Calculations on substitutional Y on the Ce site in cubic CeO2 (with the pure elements as reservoirs) with rev-vdW-DF2 with HSE06 band edges (remark: not checked against measurements) yield a formation energy with Fermi level in mid gap of 1.05 eV and a most stable charge with Fermi level in mid gap of -1 e.
Calculations on C on Al's site in MgAl2O4 spinel in Fd-3m (with the pure elements as reservoirs) with HSE06 (remark: not checked against measurements) yield a formation energy with Fermi level in mid gap of 9.24 eV, a most stable charge with Fermi level in mid gap of 1 e, a formation energy with Fermi level at valence band top (charge +1) of 5.65 eV, a formation energy with Fermi level at valence band top (charge 0) of 9.96 eV and a formation energy with Fermi level at valence band top (charge -1) of 14.93 eV.
With rev-vdW-DF2 with HSE06 band edges, we obtain for substitutional B on the Sb site in zinc blende InSb (with the pure elements as reservoirs) (remark: an unsure finite-size correction; not checked against measurements) a formation energy with Fermi level in mid gap of 2.44 eV and a most stable charge with Fermi level in mid gap of -2 e.
Calculations on substitutional Cl on the Te site in 2H-MoTe2 in P63/mmc, No. 194 (with the pure elements as reservoirs) with HSE06 (remark: a lower state may be missing; not checked against measurements) yield a formation energy with Fermi level in mid gap of 0.17 eV, a most stable charge with Fermi level in mid gap of 1 e, a formation energy with Fermi level at valence band top (charge +1) of -0.43 eV and a formation energy with Fermi level at valence band top (charge 0) of 0.41 eV.